- Au₄Ti in I4/m: LAK (remark: doubtful: the average over energy may be far from the value at the Fermi level itself, and can even change the other way) mean density of states in a window of roughly ±0.4 eV centred on E_F 0.688 states/eV per atom
- InHfSe₂ in R3m: HSE06 (remark: doubtful: it includes the strain energy of another functional's geometry) heat of formation -1.0 eV/atom
- GaInSb₂(0 1 0) surface in Pmc2₁, 7.7 Å thick: HSE06 calculated direct gap E_g,dir 1.202 eV [measured: bulk Ga0.5In0.5Sb (alloy, F-43m): band gap 0.43 eV]
- CuLi₅O₄ in P1̄: PBEsol volume 9 Å3/atom
- PtNbSi(0 0 1) surface in Pnma, 14.7 Å thick: PBEsol mean density of states in a window of roughly ±0.2 eV centred on E_F 0.663 states/eV per atom
- AuTa, film with its surfaces parallel to the (101) planes, t_film ≈ 8 Å, surface ∥ parent {221}_cubic: HSE06 vacuum work function 4.3 eV
- NbSr₂SbO₇ in Cm: SevenNet-l3i5 (machine-learned potential) (remark: doubtful: the cell and its end members may not have kept one structure) mixing energy relative to Sr₂Nb₂O₇ and Sr₂Sb₂O₇ in the Cmc21 structure -8.722 meV per atom
- Ni3AuSb8 in R-3: HSE06 mean density of states in a window of roughly ±0.4 eV centred on E_F 0.314 states/eV per atom
- Cu2FeSnS4 in I-42m, (100) surface, 5.4 Å film: LDA (remark: not the ground state) surface energy per unit area 1.0 J/m²
- AlAgCo₂(112̄0) surface in P3m1, 4.0 Å thick: HSE06 (remark: doubtful: it includes the strain energy of another functional's geometry) surface energy per unit area 1.4 J/m²
- Au₃Na₂KAsP in R3m: PBEsol shear modulus (VRH average) 15.30 GPa, E_Hill 40.17 GPa, highest Γ-point phonon frequency of the simulation cell 338.2 cm-1, mixing energy relative to KNa₂Au₃As₂ and KNa₂Au₃P₂ in the R3̄m structure 0.398 meV per atom, Voigt-Reuss-Hill Poisson ratio ν_VRH 0.313, longitudinal sound velocity v_l (polycrystalline) 2.824 km/s
- GaZnCo₂Ir₂Ti₂ in P4̄m2: PBEsol+DMFT max. long-lived d moment (PM state) 0.466 Bohr magnetons, largest instantaneous d-shell magnetic moment 1.562 Bohr magnetons